DFT-HSE06 run on beta-Ga2O3, Te dopant on an O site (Te_O), charge +1, spin 1/2, on the O site with 3 Ga at a mean 1.91 Å, about Cs symmetry, nucleus: O with 4 Ga at 1.87 to 2.14 Å, 3.09 Å from the atom with the most spin (remark: this charge is never the stable one) finished: site-projected net spin of p character (PAW sphere) = 0.017 electrons
DFT-HSE06 run on α-Al2O3 (R-3c), La on Al's site next to interstitial O, charge +1, spin 1/2, about C1 symmetry, nucleus: O with 1 O at 1.32 Å, 2 Al at 1.89 to 2.09 Å and 1 La at 2.61 Å, 1.32 Å from the atom with the most spin finished: site-projected net spin of p character (PAW sphere) = 0.255 electrons
DFT-HSE06 run on ferroelectric orthorhombic HfO2, O-Ti pair (O_i–Ti_Hf), charge -1, spin 1/2, about C1 symmetry, nucleus: O with 2 Hf at 2.02 to 2.10 Å and 1 Ti at 2.14 Å, 4.0 Å from the atom with the most spin (remark: this charge is never the stable one; the electron may be partly the host's own) finished: site-projected net spin of p character (PAW sphere) = 0.029 electrons
DFT-HSE06 run on monoclinic ZrO2 (P2_1/c, No. 14), F-F pair (F_i–F_O), charge +1, spin 1/2, on the O site with 3 Zr at a mean 2.09 Å, about C1 symmetry, nucleus: O with 3 Zr at 2.06 to 2.16 Å, 2.45 Å from the atom with the most spin finished: site-projected net spin of p character (PAW sphere) = 0.085 electrons
DFT-HSE06 run on wurtzite AlN (P6_3mc, No. 186), Ti-Ge pair (Ti_Al–Ge_Al), charge -1, spin 1/2, about Cs symmetry, nucleus: N with 3 Al at 1.86 to 1.88 Å and 1 Ti at 2.06 Å, 2.06 Å from the atom with the most spin, mean of 2 alike finished: site-projected net spin of p character (PAW sphere) = 0.004 electrons